Computed values

[HSE06] PuI2 [#186]: calculated band gap Eg = 0.2 eV
[HSE06] ZnFeSnO4 [#91]: calculated band gap Eg = 1.4 eV